Simulation summary

At the B3LYP-D4/C-PCM with no outer waters level, [Ge(C$_{2}$O$_{4}$)(OH)$_{3}$(H$_{2}$O)]- (solvent: water) (distorted octahedral, singlet, ligand bound by 2 carboxyl O; ligand, in any protonation state: oxalate) shows a Ge–O(carboxyl) bond length of 1.963 Å, a length of the Ge–O(H) bond of 1.825 Å and a bond length R(Ge–OH₂) of 2.307 Å.